DFT results

compound	functional	remark	result
tungsten disulfide monolayer supported on palladium(111)	r2SCAN+rVV10 with HSE06 band edges	this method failed a lab check: a barrier's change between two contacts, against spectra	Schottky barrier height for electrons 1.051 eV; Schottky barrier height for holes 1.015 eV
amorphous lutetium tantalate/gallium nitride	r2SCAN with hybrid band edges	a learned potential made the glass; this method failed a lab check: barrier for electrons	conduction band offset (LuTaO4 relative to GaN) 1.678 eV
TaNi2Ga/F-terminated diamond(110) Schottky junction	r2SCAN with HSE06 band edges	this method failed its lab check	Schottky barrier height for electrons 0.68 eV; Schottky barrier height for holes 4.62 eV
molybdenum phosphide (0001)/cadmium diarsenide (110) interface	r2SCAN+rVV10 with HSE06 band edges	this method failed a lab check: a barrier's change between two metals on one substrate	Schottky barrier height for electrons 0.69 eV; Schottky barrier height for holes 0.22 eV
cobalt monosilicide/Ga2AsP(001) Schottky junction	r2SCAN with HSE06 band edges	this method failed a lab check: a barrier's change between two contacts on one III–V crystal; this method failed a lab check: a barrier's change between two nitrides or other such compounds on Si or Ge	Schottky barrier height for electrons 1.08 eV; Schottky barrier height for holes 0.72 eV
ErPt3 on Ga2AsSb(110)	r2SCAN with HSE06 band edges	this method failed its lab check; 4f levels left out	Schottky barrier height for electrons 0.31 eV; Schottky barrier height for holes 0.11 eV
molybdenum(110)/RuAl2(001) interface	r2SCAN+rVV10 with HSE06 band edges	this method failed a lab check: a barrier's change between two metals on one substrate	Schottky barrier height for electrons 0.74 eV; Schottky barrier height for holes -0.14 eV
PtSn(10-11)/germanium selenide (100) interface	r2SCAN+rVV10 with HSE06 band edges	this method failed a lab check: a barrier's change between two metals on one substrate	Schottky barrier height for electrons 0.68 eV; Schottky barrier height for holes 0.66 eV